First-principles data

At the r²SCAN level, a Ga atom (bonded to 4 O; 3.94 Å from the defect) at an O vacancy holding two H (charge 0; as two H on metals; the missing O was bonded to 2 Ga and 1 Zn; nearest metals Ga at 1.8 Å, Zn at 1.9 Å, Ga at 2.2 Å, Zn at 3.2 Å and Ga at 3.2 Å) in a-Ga-Zn-O (cation ratio Ga:Zn = 1:1) (remark: such values missed their lab check; a learned potential made the glass) shows a quadrupole coupling C_Q of ⁷¹Ga of 20.8 MHz and a field-gradient asymmetry η of 0.40.
According to r²SCAN, a Ga atom (bonded to 4 O; 3.80 Å from the defect) at interstitial H (charge -1; as H on metal; nearest metals Zn at 1.7 Å, Zn at 1.8 Å, In at 3.1 Å, In at 3.4 Å and Zn at 3.7 Å) in low-density a-InGaZnO$_4$ (ρ = 5.24 g/cm³) (remark: such values missed their lab check; a learned potential made the glass; the structure isn't a minimum in HSE06; usually not the lowest form at this charge; includes a lasting rearrangement of the glass) has a quadrupole coupling C_Q of ⁷¹Ga of -12.6 MHz and a field-gradient asymmetry η of 0.41.
At the r²SCAN level, a Ga atom (bonded to 5 O; 2.76 Å from the defect) at an O vacancy holding one H (charge +1; as H on metal; the missing O was bonded to 1 In and 2 Ga; nearest metals Ga at 1.7 Å, In at 2.0 Å, Ga at 2.8 Å, Ga at 2.9 Å and Ga at 3.3 Å) in amorphous In-Ga-Zn oxide (In:Ga:Zn = 2:3:1) (remark: such values missed their lab check; a learned potential made the glass) shows a quadrupole coupling C_Q of ⁷¹Ga of -16.5 MHz and a field-gradient asymmetry η of 0.75.
According to r2SCAN with semicore states, a Ga atom (bonded to 4 O at 1.82 to 1.95 Å) in a-In-Ga-O (cation ratio In:Ga = 1:1) (pristine, quenched model 1) (remark: such values missed their lab check; a learned potential made the glass) has a quadrupole coupling C_Q of ⁷¹Ga of -27.7 MHz.